Task: estimate the r2SCAN+rVV10 with HSE06 band edges result for S_Te in zinc telluride (F-43m) (Δμi = 0 for all elements, relative to the elemental phases) (remark: not checked against measurements).
Answer: midgap formation energy -0.49 eV and most stable charge state with the Fermi level at midgap 0.00 e

Q: What does rev-vdW-DF2 with HSE06 band edges give for Zn_Te in α-tellurium dioxide (P41212) (Δμi = 0 for all elements, relative to the elemental phases) (remark: not checked against measurements)?
A: The midgap formation energy is -0.09 eV and the most stable charge state with the Fermi level at midgap is -2 e.